Computed values

At the ωB97M-V/C-PCM//B3LYP-D4 level, the aqueous cleavage of the Si-O bond of Si(OH)2-O in the ring Si(OH)2O(SiH2O) (a cluster model of strained SiO2) by acid hydrolysis with H3O⁺ (3 further explicit waters, etchant at 1 mol/L, associative path) (remark: this method missed its lab check; probably too high, as the hydronium must stay beside the bond) shows a ΔG of the reactant complex vs. separated reactants (25 °C) of 37.3 kJ mol⁻¹, a Gibbs energy of activation Δ‡G for TS1 measured from the isolated reactants (formation of the Si-O bond, 25 °C) of 51.6 kJ mol⁻¹, a ΔG(INT1, adduct) at 25 °C relative to separated reactants of 53.7 kJ mol⁻¹, a Gibbs energy ΔG of transition state 2 (transfer of hydrogen) relative to the infinitely separated reactants at 25 °C of 47.3 kJ mol⁻¹, a ΔG(separated reactants → adduct Int2) at 25 °C of 44.2 kJ mol⁻¹ and a Gibbs free energy of the third transition state (Si–O cleavage with 3 H transfers) relative to the separated reactants at 25 °C of 51.5 kJ mol⁻¹.
At the ωB97M-V/SMD//B3LYP-D4 level, the acidic hydrolysis of the Si-Si bond of SiH(SiH₃)(OH)-SiH₃ (Si cluster model) by H₃O⁺(aq) (3 further explicit waters, etchant at 1 mol/L, associative path) (remark: this method missed its lab check; probably too high, as the hydronium must stay beside the bond) shows a ΔG of the reactant complex vs. separated reactants (25 °C) of 28.3 kJ mol⁻¹, a first transition-state free energy with respect to infinitely separated reactants (silicon–oxygen bond formation and hydrogen transfer, 25 °C) of 58.1 kJ mol⁻¹, a G_rel of TS2 (Si–Si scission + 2 H transfers, 25 °C, zero at isolated reactants) of 153.3 kJ mol⁻¹ and a Gibbs free energy of the product complex relative to the separated reactants at 25 °C of -58.2 kJ mol⁻¹.
According to LC-ωPBE-D3(BJ)/SMD//B3LYP-D4, the aqueous reaction between the OH⁻ anion and SiH₂F-H that breaks the Si–H bond (3 further explicit waters, etchant at 1 mol/L, associative path) (remark: this method missed its lab check) has a ΔG of the reactant complex vs. separated reactants (25 °C) of 35.0 kJ mol⁻¹, a ΔG(INT) vs. separated reactants (adduct, 25 °C) of -18.6 kJ mol⁻¹, a ΔG(TS2) vs. separated reactants (Si-H breaks, 2 H transfers, 25 °C) of 41.3 kJ mol⁻¹ and a Gibbs free energy of the product complex relative to the separated reactants at 25 °C of -93.7 kJ mol⁻¹.
According to r²SCAN-D4/SMD//B3LYP-D4, the aqueous cleavage of the Sb-O bond of Sb(OH)2-OSb(OH)2 (a cluster model of the native oxide of a III-V compound of Sb) by acid hydrolysis with H3O⁺ (3 further explicit waters, etchant at 1 mol/L, associative path) (remark: this method missed its lab check; probably too high, as the hydronium must stay beside the bond) has a ΔG of the reactant complex vs. separated reactants (25 °C) of 8.9 kJ mol⁻¹, a ΔG(INT1, adduct) at 25 °C relative to separated reactants of 4.0 kJ mol⁻¹, a Gibbs energy ΔG of transition state 2 (transfer of hydrogen) relative to the infinitely separated reactants at 25 °C of 13.6 kJ mol⁻¹, a ΔG(separated reactants → adduct Int2) at 25 °C of 14.0 kJ mol⁻¹, a Gibbs energy ΔG of transition state 3 (hydrogen transfer step) with respect to infinitely separated reactants at 25 °C of 5.1 kJ mol⁻¹ and a Gibbs energy ΔG at 25 °C of the third intermediate (an adduct) referenced to infinitely separated reactants of 3.9 kJ mol⁻¹.
According to ωB97M-V/C-PCM//B3LYP-D4, aqueous-phase Si–O bond scission in the SiO₂ cluster model Si(OSiH₃)₃-OH by HF in the presence of acetic acid (3 further explicit waters, etchant at 1 mol/L, its parts already together, associative path) (remark: this method missed its lab check) has a ΔG of the reactant complex vs. separated reactants (25 °C) of 32.6 kJ mol⁻¹, a first transition-state free energy with respect to infinitely separated reactants (silicon–fluorine bond formation and hydrogen transfer, 25 °C) of 62.5 kJ mol⁻¹, a ΔG(INT1, adduct) at 25 °C relative to separated reactants of 51.2 kJ mol⁻¹, a ΔG(separated reactants → adduct Int2) at 25 °C of 33.1 kJ mol⁻¹, a Gibbs free energy of TS3 (Si-O bond cleavage) relative to the separated reactants at 25 °C of 37.7 kJ mol⁻¹ and a Gibbs free energy of the product complex relative to the separated reactants at 25 °C of 11.4 kJ mol⁻¹.
At the LC-ωPBE-D3(BJ)/SMD//B3LYP-D4 level, the aqueous cleavage of the Si-H bond of SiH-H on an edge of a ten-atom cage cut from silicon and capped with H, as on a (100) face (a cluster model of silicon) by F⁻ (3 further explicit waters, etchant at 1 mol/L, associative path) (remark: this method missed its lab check) shows a ΔG of the reactant complex vs. separated reactants (25 °C) of 31.7 kJ mol⁻¹, a Gibbs energy of activation Δ‡G for TS1 measured from the isolated reactants (formation of the Si-F bond, 25 °C) of 67.9 kJ mol⁻¹, a ΔG(INT) vs. separated reactants (adduct, 25 °C) of 59.3 kJ mol⁻¹, a Gibbs free energy of TS2 (Si–H bond cleavage with H transfer) relative to the separated reactants at 25 °C of 121.7 kJ mol⁻¹ and a Gibbs free energy of the product complex relative to the separated reactants at 25 °C of 5.2 kJ mol⁻¹.
According to PBE0-D3(BJ)/SMD//B3LYP-D4, the Ge-H cleavage reaction between the HF₂⁻ anion and SiGe in aqueous media (cluster model: GeH₂(SiH₃)-H) (3 further explicit waters, etchant at 1 mol/L, direct path with no adduct) (remark: this method missed its lab check) has a ΔG of the reactant complex vs. separated reactants (25 °C) of 28.1 kJ mol⁻¹, a Gibbs free energy of activation for Ge–F bond formation, Ge–H bond cleavage and H transfer at 25 °C relative to the separated reactants of 127.8 kJ mol⁻¹ and a Gibbs free energy of the product complex relative to the separated reactants at 25 °C of 35.3 kJ mol⁻¹.
At the r²SCAN-D4/SMD//B3LYP-D4 level, aqueous-phase scission of the silicon–oxygen bond in Si(OSiH₃)(OH)₂-OSiH₃ (a molecular model for SiO₂) by HF (3 further explicit waters, etchant at 1 mol/L, associative path) (remark: this method missed its lab check) shows a ΔG of the reactant complex vs. separated reactants (25 °C) of 9.0 kJ mol⁻¹, a ΔG(separated reactants → TS1) for Si-F formation with 2 H transfers at 25 °C of 48.2 kJ mol⁻¹, a ΔG(INT1, adduct) at 25 °C relative to separated reactants of 35.5 kJ mol⁻¹, a ΔG(separated reactants → adduct Int2) at 25 °C of 39.9 kJ mol⁻¹, a Gibbs free energy of TS3 (Si-O bond cleavage) relative to the separated reactants at 25 °C of 43.7 kJ mol⁻¹ and a Gibbs free energy of the product complex relative to the separated reactants at 25 °C of 8.5 kJ mol⁻¹.
At the ωB97M-V/SMD//B3LYP-D4 level, the aqueous cleavage of the Ge-Si bond of GeF3-SiH3 (a cluster model of SiGe) by water (3 further explicit waters, in pure water, associative path) (remark: this method missed its lab check) shows a ΔG of the reactant complex vs. separated reactants (25 °C) of 9.8 kJ mol⁻¹, a ΔG(INT) vs. separated reactants (adduct, 25 °C) of 9.8 kJ mol⁻¹, a free energy at 25 °C of the transition state TS2 for Ge–Si cleavage with 2-fold H transfer relative to the reactants at infinite separation of 190.4 kJ mol⁻¹ and a Gibbs free energy of the product complex relative to the separated reactants at 25 °C of -2.0 kJ mol⁻¹.
At the ωB97M-V/SMD//B3LYP-D4 level, the aqueous cleavage of the Ge-Si bond of Ge(OSiH3)3-SiH3 (a cluster model of SiGe under its native oxide) by HF (3 further explicit waters, etchant at 1 mol/L, direct path with no adduct) (remark: this method missed its lab check) shows a ΔG of the reactant complex vs. separated reactants (25 °C) of 26.8 kJ mol⁻¹, a free energy of activation for Ge–F bond formation with Ge–Si bond cleavage and 4 hydrogen transfers at 25 °C, measured from the isolated reactants of 196.2 kJ mol⁻¹ and a Gibbs free energy of the product complex relative to the separated reactants at 25 °C of 1.3 kJ mol⁻¹.
According to r²SCAN-D4/SMD//B3LYP-D4, aqueous In-O scission with H₂PO₄⁻ as the etching species (In(OH)₂(H₂O)-OIn(OH)₂(H₂O) cluster for In₂O₃) (3 further explicit waters, etchant at 1 mol/L, a path on which the metal first binds the new group) (remark: this method missed its lab check; includes the metal's uptake of water; the metal may hold too few waters; forms with a further bridge, which can be much lower, were left out) has a ΔG of the reactant complex vs. separated reactants (25 °C) of -52.0 kJ mol⁻¹, a Gibbs energy of activation Δ‡G for TS1 measured from the isolated reactants (formation of the In-O bond, 25 °C) of -43.5 kJ mol⁻¹, a Gibbs free energy at 25 °C of intermediate Int1 (after the metal binds a new ligand other than water, before bond cleavage) referenced to the infinitely separated reactants of -98.4 kJ mol⁻¹, a ΔG‡ of TS2 (In–O bond making with H transfer, 25 °C) measured from the separated reactants of -102.3 kJ mol⁻¹, a ΔG of the second intermediate vs. separated reactants (bond intact, new ligand other than H2O on the metal, 25 °C) of -102.6 kJ mol⁻¹ and a Gibbs free energy of TS3 (In-O bond cleavage) relative to the separated reactants at 25 °C of -56.7 kJ mol⁻¹.
According to LC-ωPBE-D3(BJ)/SMD//B3LYP-D4, H₃PO₄-assisted hydrolysis of the Si–N bond in the silicon nitride cluster model Si(NH₂)F₂-NH₂ in aqueous solution (3 further explicit waters, etchant at 1 mol/L, associative path) (remark: this method missed its lab check) has a ΔG of the reactant complex vs. separated reactants (25 °C) of 20.4 kJ mol⁻¹, a first transition-state free energy with respect to infinitely separated reactants (silicon–oxygen bond formation and hydrogen transfer, 25 °C) of 28.0 kJ mol⁻¹, a ΔG(INT1, adduct) at 25 °C relative to separated reactants of -17.8 kJ mol⁻¹, a Gibbs energy ΔG of transition state 2 (transfer of hydrogen) relative to the infinitely separated reactants at 25 °C of -17.9 kJ mol⁻¹, a ΔG(separated reactants → adduct Int2) at 25 °C of -57.4 kJ mol⁻¹ and a TS3 free energy referenced to the free reactants (Si-O bond making, 25 °C) of -37.1 kJ mol⁻¹.
At the ωB97M-V/SMD//B3LYP-D4 level, the cleavage of the Si–N bond of the silicon nitride cluster model Si(OH)₃-NHSiH₃ by H₃PO₄ in aqueous solution (3 further explicit waters, etchant at 1 mol/L, associative path) (remark: this method missed its lab check) shows a ΔG of the reactant complex vs. separated reactants (25 °C) of 27.4 kJ mol⁻¹, a Gibbs energy of activation Δ‡G for TS1 measured from the isolated reactants (formation of the Si-O bond, 25 °C) of 42.7 kJ mol⁻¹, a ΔG(INT) vs. separated reactants (adduct, 25 °C) of 1.5 kJ mol⁻¹, a ΔG‡(TS2) with respect to the separated reactants for Si–N bond scission at 25 °C of 17.4 kJ mol⁻¹ and a Gibbs free energy of the product complex relative to the separated reactants at 25 °C of -33.9 kJ mol⁻¹.
According to PBE0-D3(BJ)/SMD//B3LYP-D4, HF attack with Si–N bond breaking at the Si(OH)₂-NH site of a Si(OH)₂NH(SiH₂NH) ring cluster representing silicon nitride in aqueous medium (3 further explicit waters, etchant at 1 mol/L, direct path with no adduct) (remark: this method missed its lab check) has a ΔG of the reactant complex vs. separated reactants (25 °C) of 2.3 kJ mol⁻¹, a ΔG‡ relative to separated reactants (Si-F forming, Si-N breaking, 25 °C) of 27.6 kJ mol⁻¹ and a Gibbs free energy of the product complex relative to the separated reactants at 25 °C of -105.5 kJ mol⁻¹.
According to LC-ωPBE-D3(BJ)/SMD//B3LYP-D4, the breaking of the Ge-O bond in a cluster model of SiGe oxide, Ge(OH)₃-OSiH₃, on reaction with H₃PO₄ in the aqueous phase (3 further explicit waters, etchant at 1 mol/L, associative path) (remark: this method missed its lab check) has a ΔG of the reactant complex vs. separated reactants (25 °C) of 18.1 kJ mol⁻¹, a Gibbs energy of activation Δ‡G for TS1 measured from the isolated reactants (formation of the Ge-O bond, 25 °C) of 32.8 kJ mol⁻¹, a ΔG(INT1, adduct) at 25 °C relative to separated reactants of 19.3 kJ mol⁻¹, a Gibbs energy ΔG of transition state 2 (transfer of hydrogen) relative to the infinitely separated reactants at 25 °C of 39.0 kJ mol⁻¹, a ΔG(separated reactants → adduct Int2) at 25 °C of 40.6 kJ mol⁻¹ and a Gibbs free energy of the product complex relative to the separated reactants at 25 °C of 24.1 kJ mol⁻¹.
According to LC-ωPBE-D3(BJ)/SMD//B3LYP-D4, the hydrolysis of the Ge-Ge bond in GeH(GeH₃)₂-GeH₃ (a cluster model of germanium) in aqueous solution (3 further explicit waters, in pure water, direct path with no adduct) (remark: this method missed its lab check) has a ΔG of the reactant complex vs. separated reactants (25 °C) of 16.1 kJ mol⁻¹, a Gibbs energy of the first intermediate relative to the separated reactants (with the bond broken and a new group on the center, 25 °C) of 176.7 kJ/mol, a Gibbs free energy change at 25 °C from the separated reactants to the second intermediate, with the bond broken and a new group bonded to the central atom of 170.7 kJ mol⁻¹ and a Gibbs free energy of the product complex relative to the separated reactants at 25 °C of 42.7 kJ mol⁻¹.
At the PBE0-D3(BJ)/SMD//B3LYP-D4 level, the aqueous-phase HCl attack that cleaves the Ti–O bond of the Ti-silicate model cluster Ti(OH)₃-OSi(OH)₃ (3 further explicit waters, etchant at 1 mol/L, its parts already together, a path on which the metal first binds the new group) (remark: this method missed its lab check; includes the metal's uptake of water; the metal may hold too few waters; forms with a further bridge, which can be much lower, were left out) shows a ΔG of the reactant complex vs. separated reactants (25 °C) of -15.9 kJ mol⁻¹, a Gibbs energy of activation Δ‡G for TS1 measured from the isolated reactants (formation of the Ti-Cl bond, 25 °C) of -5.4 kJ mol⁻¹, a Gibbs free energy at 25 °C of intermediate Int1 (after the metal binds a new ligand other than water, before bond cleavage) referenced to the infinitely separated reactants of -16.9 kJ mol⁻¹, a Gibbs energy ΔG of transition state 2 (transfer of hydrogen) relative to the infinitely separated reactants at 25 °C of 8.4 kJ mol⁻¹, a ΔG of the second intermediate vs. separated reactants (bond intact, new ligand other than H2O on the metal, 25 °C) of 5.9 kJ mol⁻¹ and a Gibbs free energy of TS3 (Ti-O bond cleavage) relative to the separated reactants at 25 °C of 18.1 kJ mol⁻¹.
According to ωB97M-V/C-PCM//B3LYP-D4, OH⁻ attack in water that opens the Si(OH)₂O(SiH₂O)₂ ring (a cluster mimicking strained SiO₂) at the Si–O bond of Si(OH)₂-O (3 further explicit waters, etchant at 1 mol/L, associative path) (remark: this method missed its lab check) has a ΔG of the reactant complex vs. separated reactants (25 °C) of -21.3 kJ mol⁻¹, a ΔG(separated reactants → TS1) for Si-O formation with 2 H transfers at 25 °C of 33.6 kJ mol⁻¹, a ΔG(INT) vs. separated reactants (adduct, 25 °C) of -0.8 kJ mol⁻¹, a ΔG‡(TS2) with respect to the separated reactants for Si–O bond scission at 25 °C of 9.8 kJ mol⁻¹ and a Gibbs free energy of the product complex relative to the separated reactants at 25 °C of -35.0 kJ mol⁻¹.
At the r²SCAN-D4/SMD//B3LYP-D4 level, aqueous-phase scission of the silicon–oxygen bond in Si(OH)₃-OSiH₃ (a molecular model for SiO₂) by HF (6 further explicit waters, etchant at 1 mol/L, associative path) (remark: this method missed its lab check) shows a ΔG of the reactant complex vs. separated reactants (25 °C) of 7.0 kJ mol⁻¹, a Gibbs energy of activation Δ‡G for TS1 measured from the isolated reactants (formation of the Si-F bond, 25 °C) of 47.7 kJ mol⁻¹, a ΔG(INT1, adduct) at 25 °C relative to separated reactants of 30.9 kJ mol⁻¹, a Gibbs energy ΔG of transition state 2 (transfer of hydrogen) relative to the infinitely separated reactants at 25 °C of 33.9 kJ mol⁻¹, a ΔG(separated reactants → adduct Int2) at 25 °C of 37.4 kJ mol⁻¹ and a Gibbs free energy of the product complex relative to the separated reactants at 25 °C of 7.1 kJ mol⁻¹.
At the PBE0-D3(BJ)/SMD//B3LYP-D4 level, aqueous-phase scission of the germanium–oxygen bond in GeCl₃-OGeH₃ (a molecular model for GeO₂) by HCl (3 further explicit waters, etchant at 1 mol/L, its parts already together, associative path) (remark: this method missed its lab check) shows a ΔG of the reactant complex vs. separated reactants (25 °C) of 26.2 kJ mol⁻¹, a Gibbs energy of activation Δ‡G for TS1 measured from the isolated reactants (formation of the Ge-Cl bond, 25 °C) of 45.2 kJ mol⁻¹, a ΔG(INT1, adduct) at 25 °C relative to separated reactants of 36.7 kJ mol⁻¹, a Gibbs energy ΔG of transition state 2 (transfer of hydrogen) relative to the infinitely separated reactants at 25 °C of 43.1 kJ mol⁻¹, a ΔG(separated reactants → adduct Int2) at 25 °C of 45.4 kJ mol⁻¹ and a Gibbs free energy of TS3 (Ge-O bond cleavage) relative to the separated reactants at 25 °C of 59.1 kJ mol⁻¹.
According to ωB97M-V/SMD//B3LYP-D4, aqueous-phase scission of the silicon–oxygen bond in Si(OH)F₂-OSi(OH)₃ (a molecular model for SiO₂) by HF (3 further explicit waters, etchant at 1 mol/L, associative path) (remark: this method missed its lab check) has a ΔG of the reactant complex vs. separated reactants (25 °C) of 8.9 kJ mol⁻¹, a Gibbs energy of activation Δ‡G for TS1 measured from the isolated reactants (formation of the Si-F bond, 25 °C) of 32.4 kJ mol⁻¹, a ΔG(INT1, adduct) at 25 °C relative to separated reactants of 6.9 kJ mol⁻¹, a Gibbs energy ΔG of transition state 2 (transfer of hydrogen) relative to the infinitely separated reactants at 25 °C of 26.8 kJ mol⁻¹, a ΔG(separated reactants → adduct Int2) at 25 °C of 24.1 kJ mol⁻¹ and a Gibbs free energy of the product complex relative to the separated reactants at 25 °C of 18.1 kJ mol⁻¹.
According to PBE0-D3(BJ)/SMD//B3LYP-D4, aqueous-phase hydrolysis by H2O of the Si–O bond of the SiO_xN_y model cluster Si(OSiH₃)₂(NH₂)-OSiH₃ (3 further explicit waters, in pure water, associative path) (remark: this method missed its lab check) has a ΔG of the reactant complex vs. separated reactants (25 °C) of 19.4 kJ mol⁻¹, a ΔG(separated reactants → TS1) for Si-O formation with 3 H transfers at 25 °C of 74.9 kJ mol⁻¹, a ΔG(INT) vs. separated reactants (adduct, 25 °C) of -5.8 kJ mol⁻¹, a G(TS2) − G(separated reactants) for Si–O bond breaking with H transfer at 25 °C of 68.0 kJ mol⁻¹ and a Gibbs free energy of the product complex relative to the separated reactants at 25 °C of 5.7 kJ mol⁻¹.
At the r²SCAN-D4/SMD//B3LYP-D4 level, the aqueous-phase oxidation of Si(SiH₃)₂F-SiH₃ (a model cluster for silicon) by HO₂⁻ at the Si-Si bond (3 further explicit waters, etchant at 1 mol/L, multistep oxidation) (remark: this method missed its lab check) shows a ΔG of the reactant complex vs. separated reactants (25 °C) of 21.4 kJ mol⁻¹, a ΔG(INT1, adduct) at 25 °C relative to separated reactants of 17.6 kJ mol⁻¹, a Gibbs energy of the second transition state relative to the separated reactants (Si-O forms and Si-O breaks, 25 °C) of 23.3 kJ/mol, a Gibbs energy of the second intermediate relative to the separated reactants (with the bond whole, 25 °C) of 11.3 kJ/mol, a Gibbs energy of the third transition state relative to the separated reactants (Si-O forms and Si-O breaks, 25 °C) of 18.0 kJ/mol and a Gibbs energy ΔG at 25 °C of the third intermediate (an adduct) referenced to infinitely separated reactants of -26.8 kJ mol⁻¹.
According to LC-ωPBE-D3(BJ)/SMD//B3LYP-D4, Si–Si backbond cleavage by aqueous HF₂⁻ at SiH-Si in the H-terminated Si9 dimer cluster model of Si(100) (3 further explicit waters, etchant at 1 mol/L, direct path with no adduct) (remark: this method missed its lab check) has a ΔG of the reactant complex vs. separated reactants (25 °C) of 31.3 kJ mol⁻¹, a relative Gibbs free energy of TS1 (Si-F bond making, Si-Si bond breaking, 25 °C, separated reactants = 0) of 137.3 kJ mol⁻¹, a Gibbs free energy change from the separated reactants to the bond-cleaved intermediate bearing a new group on the central atom at 25 °C of 112.8 kJ mol⁻¹, a ΔG(separated reactants → TS2) at 25 °C with 2 H transfers in TS2 of 124.0 kJ mol⁻¹ and a Gibbs free energy of the product complex relative to the separated reactants at 25 °C of -32.8 kJ mol⁻¹.